DFT results

L21 ScCu2Ga by r2SCAN+SOC → density of states within about 0.2 eV of the Fermi level 0.315 states/eV per atom, mean Fermi velocity 6.463 10⁵ m/s
W2N (P63/mmc, no. 194), +1.5% (10-10) biaxial strain by DFT (r2SCAN) → density of states within about 0.2 eV of the Fermi level 0.554 states/eV per atom, energy relative to the unstrained cell 10.55 meV/atom, mean in-plane stress, positive in tension 8.874 GPa
Al2TaC3 (P-3m1, no. 164), -2% (10-10) biaxial strain by hybrid DFT (HSE06) → volume 10 Å³ per atom
Cs4STe (R-3m) by DFT (LDA) → computed smallest direct gap 1.745 eV
MgLaScCd (F-43m, no. 216) by SevenNet-0 (machine-learned potential) → formation energy -0.2 eV per atom
ZnNi2Ga (Fm-3m, no. 225) by DFT (r2SCAN) → lowest optical phonon at the zone centre (negative if imaginary) 170.1 cm⁻¹
SrOsRuO6 (P312) by MACE-MPA-0 (machine-learned potential) → volume 15 Å³ per atom
Ca2SnGeSe4 (P2/m, no. 10) by DFT (LDA) → bulk modulus 60 GPa